Calculated properties

DFT-r2SCAN gives an O atom (bonded to 2 Ga and 2 Zn; 3.36 Å from the defect) at an O vacancy (charge +2; the missing O was bonded to 2 Ga and 1 Zn; nearest metals Ga at 2.3 Å, Zn at 2.4 Å, Ga at 2.4 Å, Ga at 3.1 Å and In at 3.5 Å) in amorphous InGaZnO4 (remark: such values missed their lab check; a learned potential made the glass) a ¹⁷O QCC (C_Q) of 3.36 MHz and a quadrupolar asymmetry parameter η_Q of 0.41.